Calculated properties

| Crystal | Symmetry | Case | Theory | Remark | Result |
|---|---|---|---|---|---|
| tetragonal SrAl2Te4 | I422 | - | rev-vdW-DF2 | - | volume per atom 33 Å3/atom |
| CsKAuP | Ama2 | - | PBEsol | doubtful | direction-averaged optical dielectric constant 7.289; polarization-averaged long-wavelength refractive index 2.700 |
| tetragonal AgGa3As2Se2 | P-4m2 | - | HSE06 | - | calculated band gap 1.0 eV |
| tetragonal PdCo8 | I4/mmm | ε_biax = +1% in the (001) plane | PBEsol+DMFT | - | highest long-lived on-site d-electron moment in the paramagnetic (PM) phase 1.020 Bohr magnetons; maximum short-time (τ = 0) d-shell moment 1.697 Bohr magnetons; quasiparticle mass enhancement 2.749 |
| tetragonal Au2NiIn | I4/mmm | at the lattice parameters of Au2AgIn | LDA | - | D(E) averaged from about 0.2 eV below to about 0.2 eV above EF 0.557 states/eV per atom; average vF 7.094 10⁵ m/s; largest atomic spin magnetic moment 0.000 Bohr magnetons |
| monoclinic MgBiS2I | C2/m | - | HSE06 | - | lowest ω_opt(Γ) (< 0 if imaginary) 30.31 cm⁻¹ |
| ScGaN2 | Pmmn | - | WC | doubtful: it includes the strain energy of another functional's geometry | enthalpy of formation -1.1 eV per atom |
| trigonal Ti2PtAl3 | P3m1 | - | BLYP | - | enthalpy of formation -0.4 eV per atom |
| orthorhombic In2Al3As3Sb2 | Imm2 | - | r2SCAN | - | enthalpy of formation -0.4 eV per atom |
| cubic Nb6SnBi | Pm-3 | - | MACE-MPA-0 (machine-learned potential) | - | G_Hill 84.16 GPa; Young's modulus E in the Hill approximation 213.9 GPa; elastic stiffness c11 279.5 GPa; elastic stiffness c12 93.37 GPa; elastic stiffness c44 78.68 GPa; Poisson's ratio νH in the Hill approximation 0.271 |
| monoclinic Ti2CuPdAl2 | C2/m | at the lattice parameters of Zr2CuPdAl2 | HSE06 | - | net spin moment 0.6 μB per atom |
| tetragonal Cu2AlBSe4 | I-4 | - | LDA | - | direction-averaged hole mass mh (harmonic mean) 0.388 m_e |